Relaxed structures from a DFT study of interstitial N at the coincidence interface of tetragonal MoSi2(110) with N-terminated TiN(111)

They can include metastable forms and reference structures, such as a clean host or a free molecule. Learned potentials proposed many of the starting structures, and made any amorphous part.

A slab (Mo26N37Si52Ti27), relaxed in r2SCAN with the first 30 atoms held:
142
Lattice="9.0347 0 0 4.4959 7.8367 0 0 0 35.65" pbc="T T F"
Ti 1.481 0.875 12.351
Ti 4.508 0.895 12.445
Ti 7.517 0.874 12.396
Ti 2.994 3.488 12.399
Ti 5.972 3.499 12.375
Ti 9.009 3.476 12.351
Ti 4.486 6.066 12.375
Ti 10.533 6.091 12.445
Ti 7.482 6.087 12.453
N 2.892 0.066 13.424
N 4.514 2.606 13.414
N 9.011 5.101 13.424
N 6.029 5.245 13.409
N 12.02 5.245 13.414
N 6.098 0.053 13.511
N 10.524 2.616 13.512
N 0.005 0.003 13.567
N 7.52 2.629 13.567
Mo 9.047 1.76 15.047
Si 2.433 0.372 15.161
Si 6.674 0.386 15.235
Si 2.192 3.023 15.203
Si 6.799 3.035 15.232
Si 9.047 4.551 15.161
Si 4.495 7.013 15.232
Mo 4.515 1.828 15.449
Mo 11.346 5.633 15.449
Mo 6.718 5.645 15.455
Si 4.536 4.381 15.595
Si 8.975 6.952 15.67
N 2.998 0.001 6.501
N 6.01 0.002 6.505
N 9.02 0.001 6.502
N 4.497 2.613 6.504
N 7.507 2.613 6.502
N 10.519 2.613 6.5
N 5.995 5.226 6.502
N 9.007 5.226 6.501
N 12.018 5.227 6.504
Ti 2.991 1.741 7.242
Ti 6 1.741 7.247
Ti 9.014 1.741 7.234
Ti 4.49 4.354 7.247
Ti 7.501 4.354 7.242
Ti 10.512 4.355 7.242
Ti 5.989 6.966 7.242
Ti 9 6.966 7.247
Ti 12.01 6.965 7.247
N 1.497 0.873 8.787
N 4.506 0.868 8.789
N 7.514 0.873 8.792
N 2.989 3.485 8.783
N 6.004 3.486 8.78
N 9.016 3.49 8.787
N 4.491 6.099 8.78
N 7.51 6.104 8.783
N 10.509 6.103 8.789
Ti 3.012 0.008 9.9
Ti 6.017 0.006 9.92
Ti 9.022 0 9.893
Ti 4.508 2.617 9.909
Ti 7.507 2.615 9.893
Ti 10.534 2.622 9.878
Ti 6.01 5.234 9.899
Ti 9.019 5.235 9.899
Ti 12.027 5.234 9.91
N 2.994 1.748 11.124
N 6.013 1.745 11.138
N 9.014 1.742 11.129
N 7.511 4.358 11.121
N 10.519 4.354 11.124
N 5.997 6.973 11.121
N 12.019 6.974 11.138
N 4.494 4.357 11.151
N 9.01 6.972 11.155
Si 10.126 2.385 17.499
Si 3.378 1.129 17.616
Si 7.934 1.117 17.558
Si 5.642 2.396 17.616
Mo 7.9 3.699 17.59
Si 10.174 4.995 17.615
Si 12.4 6.328 17.616
Mo 5.619 7.639 17.59
Mo 3.365 3.703 17.666
Si 5.654 5.029 17.668
Si 7.862 6.307 17.708
Mo 10.166 7.642 17.657
Si 2.24 0.445 19.87
Si 6.776 0.446 19.889
Mo 4.518 1.745 19.889
Mo 9.035 1.754 19.868
Si 2.257 3.061 19.884
Si 6.791 3.064 19.857
Si 4.482 4.35 19.888
Si 9.015 4.348 19.869
Mo 6.759 5.668 19.892
Mo 11.276 5.678 19.889
Si 4.516 6.993 19.859
Si 9.038 6.989 19.894
Si 3.395 1.108 22.14
Si 7.927 1.112 22.126
Si 5.632 2.405 22.137
Mo 3.378 3.712 22.142
Mo 7.898 3.711 22.139
Si 10.166 5.023 22.138
Si 7.871 6.314 22.146
Si 12.404 6.318 22.137
Mo 5.628 7.631 22.142
Mo 10.147 7.631 22.147
Si 10.149 2.399 22.152
Si 5.64 5.022 22.164
Si 2.242 0.43 24.429
Si 6.792 0.454 24.368
Mo 4.504 1.779 24.399
Mo 9.04 1.754 24.408
Si 2.272 3.073 24.442
Si 6.776 3.062 24.419
Si 4.497 4.363 24.444
Si 8.991 4.353 24.409
Mo 6.75 5.662 24.404
Mo 11.293 5.657 24.406
Si 4.515 6.985 24.428
Si 9.024 6.98 24.38
Mo 10.17 7.634 26.513
Si 3.527 0.988 26.605
Si 10.126 2.384 26.634
Mo 7.883 3.724 26.635
Si 10.112 5.104 26.567
Si 12.427 6.315 26.648
Si 7.836 1.075 26.71
Si 5.625 2.414 26.651
Si 5.632 5.025 26.745
Si 7.892 6.306 26.711
Mo 5.655 7.613 26.658
Mo 3.341 3.723 26.789
Mo 2.435 1.672 28.588
Si 10.038 6.376 28.635
Si 8.889 1.653 28.733
Mo 10.081 3.936 28.694
N 2.996 3.498 28.812
Si 7.809 5 28.845
Si 6.793 7.018 28.843

A slab (Mo26N36Si52Ti27, net moment 1.6 μB), relaxed in r2SCAN with the first 30 atoms held:
141
Lattice="9.0347 0 0 4.4959 7.8367 0 0 0 35.65" pbc="T T F"
Ti 1.481 0.875 12.351
Ti 4.508 0.895 12.445
Ti 7.517 0.874 12.396
Ti 2.994 3.488 12.399
Ti 5.972 3.499 12.375
Ti 9.009 3.476 12.351
Ti 4.486 6.066 12.375
Ti 10.533 6.091 12.445
Ti 7.482 6.087 12.453
N 2.892 0.066 13.424
N 4.514 2.606 13.414
N 9.011 5.101 13.424
N 6.029 5.245 13.409
N 12.02 5.245 13.414
N 6.098 0.053 13.511
N 10.524 2.616 13.512
N 0.005 0.003 13.567
N 7.52 2.629 13.567
Mo 9.047 1.76 15.047
Si 2.433 0.372 15.161
Si 6.674 0.386 15.235
Si 2.192 3.023 15.203
Si 6.799 3.035 15.232
Si 9.047 4.551 15.161
Si 4.495 7.013 15.232
Mo 4.515 1.828 15.449
Mo 11.346 5.633 15.449
Mo 6.718 5.645 15.455
Si 4.536 4.381 15.595
Si 8.975 6.952 15.67
N 2.998 0.002 6.501
N 6.01 0.002 6.505
N 9.02 0.001 6.502
N 4.497 2.613 6.504
N 7.507 2.613 6.502
N 10.519 2.613 6.5
N 5.995 5.226 6.502
N 9.007 5.226 6.501
N 12.018 5.227 6.504
Ti 2.991 1.741 7.242
Ti 6 1.741 7.247
Ti 9.014 1.741 7.234
Ti 4.49 4.354 7.247
Ti 7.501 4.354 7.242
Ti 10.512 4.355 7.242
Ti 5.989 6.966 7.242
Ti 9 6.966 7.247
Ti 12.01 6.965 7.247
N 1.497 0.873 8.787
N 4.506 0.868 8.789
N 7.514 0.873 8.792
N 2.989 3.485 8.783
N 6.004 3.486 8.78
N 9.016 3.49 8.787
N 4.491 6.099 8.78
N 7.51 6.104 8.783
N 10.509 6.103 8.789
Ti 3.012 0.008 9.9
Ti 6.017 0.006 9.92
Ti 9.022 0 9.893
Ti 4.508 2.617 9.909
Ti 7.507 2.615 9.893
Ti 10.534 2.622 9.878
Ti 6.01 5.234 9.899
Ti 9.019 5.235 9.899
Ti 12.027 5.234 9.91
N 2.994 1.747 11.124
N 6.013 1.745 11.139
N 9.014 1.742 11.129
N 7.511 4.358 11.121
N 10.519 4.354 11.124
N 5.997 6.973 11.121
N 12.019 6.974 11.139
N 4.494 4.357 11.151
N 9.01 6.972 11.155
Si 10.125 2.385 17.499
Si 3.378 1.129 17.614
Si 7.934 1.116 17.557
Si 5.642 2.396 17.616
Mo 7.9 3.698 17.59
Si 10.174 4.994 17.614
Si 12.4 6.328 17.616
Mo 5.618 7.638 17.591
Mo 3.365 3.702 17.667
Si 5.654 5.028 17.668
Si 7.862 6.307 17.708
Mo 10.165 7.641 17.659
Si 2.24 0.445 19.869
Si 6.776 0.446 19.89
Mo 4.518 1.746 19.891
Mo 9.034 1.753 19.868
Si 2.257 3.061 19.882
Si 6.791 3.064 19.858
Si 4.483 4.35 19.886
Si 9.014 4.347 19.87
Mo 6.76 5.669 19.893
Mo 11.276 5.676 19.89
Si 4.516 6.992 19.858
Si 9.038 6.989 19.895
Si 3.396 1.107 22.143
Si 7.923 1.111 22.13
Si 5.636 2.404 22.135
Si 10.147 2.397 22.146
Mo 3.379 3.712 22.145
Mo 7.898 3.709 22.141
Si 10.164 5.023 22.14
Si 7.873 6.314 22.147
Si 12.401 6.316 22.136
Mo 5.627 7.63 22.142
Mo 10.148 7.631 22.147
Si 5.641 5.018 22.164
Si 2.24 0.428 24.414
Si 6.78 0.453 24.389
Mo 4.511 1.771 24.39
Mo 9.038 1.758 24.409
Si 2.275 3.077 24.427
Si 6.768 3.061 24.434
Si 8.988 4.351 24.409
Mo 6.757 5.662 24.403
Mo 11.284 5.67 24.404
Si 4.511 6.98 24.41
Si 9.029 6.981 24.389
Si 4.496 4.362 24.453
Mo 10.175 7.627 26.546
Si 3.51 0.99 26.553
Si 10.145 2.367 26.613
Si 10.092 5.093 26.571
Mo 5.634 7.612 26.645
Si 7.854 1.072 26.7
Si 5.576 2.418 26.73
Mo 3.339 3.706 26.682
Mo 7.893 3.708 26.66
Si 5.641 5.012 26.727
Si 7.881 6.332 26.694
Si 12.426 6.29 26.663
Mo 2.572 1.721 28.568
Si 10.594 6.225 28.612
Si 9.073 1.434 28.722
Mo 10.111 3.852 28.675
Si 7.959 5.068 28.801
Si 6.806 7.075 28.826
